## dissociation of adsorbed MoOCl₄ into adsorbed MoCl₄ and O on CO-precovered Mo(110) (10.7 CO per nm²), surface cell area 1.12 nm²
RPBE//rev-vdW-DF2 results
remark: the layer rearranges into a higher form than its reference, and a lower one may exist; any barrier to entering the layer is left out; only an estimate, as no saddle converged
transition-state energy relative to the gas-phase reactant: 2.65 eV

## reaction CH₃CH(CH₃)OH* → CH₃C(CH₃)OH* + H* on Ru(0001) precovered with 1.3 DMBD per nm², 1.59 nm² cell, dmbd: 2,3-dimethylbutadiene
r²SCAN+rVV10//rev-vdW-DF2 results
remark: the same calculation in rev-vdW-DF2 missed its lab check on clean surfaces' barriers; any barrier to entering the layer is left out
transition-state energy relative to the gas-phase reactant: -0.19 eV

## CH₃CH₂I* → CH₃CHI* + H* on Rh(111) precovered with 6.0 Cl/nm², surface cell area 1.01 nm²
RPBE//rev-vdW-DF2 results
remark: any barrier to entering the layer is left out
transition-state energy relative to the gas-phase reactant: 1.50 eV